compound & symmetry & system & method & remark & result \\
\hline
8H-carborundum & P6$_3$mc, hexagonal & phosphorus-for-carbon substitution (site 2 of 4), dopant: P, 3.12% & DFT-HSE06 & doubtful & net spin moment of the cell 0.500 μB; largest spin moment on one atom 0.004 μB \\
Ti$_3$MoN$_2$ & Imm2, orthorhombic & neutral molybdenum-on-titanium antisite defect (site 3 of 3), in-plane biaxial strain of -3%, (001)-oriented ({001} in the tetragonal setting), supercell size 30 atoms, elemental reference states & DFT-PBE & - & defect formation energy 1.7 eV \\
BaPbSn2O6 & I-42m & Ta substituting for Sn, 1 in 6 & PET-OMat-S (machine-learned potential) & - & substitution energy -4.5 eV \\
ScGe$_2$GaTe$_5$ & P3m1, trigonal & - & DFT-PBEsol & - & density of states within about 0.4 eV of the Fermi level 0.371 states/eV per atom \\
Ag$_2$AlGaAs$_2$I$_2$ (100) surface & C2, monoclinic & 12.3 Å slab & DFT-r2SCAN & doubtful: it includes the strain energy of another functional's geometry & surface energy 0.5 J/m2 \\
Pb2SSe & R-3m & - & PET-MAD-S 1.6 (machine-learned potential) & - & volume 28 Å³/atom \\
karrooite (MgTi2O5) & Cmcm & (001) surface, 5.1 Å film & DFT-PBEsol & - & ionization energy 6.1 eV \\
tetragonal lead titanium oxide & P4mm, tetragonal & neutral lead-on-titanium antisite defect, cell size N$_{atoms}$ = 30 & DFT-PBEsol & - & mean outward shift of the defect site's first shell of neighbours 0.159 Å; largest shift of a host atom 0.258 Å \\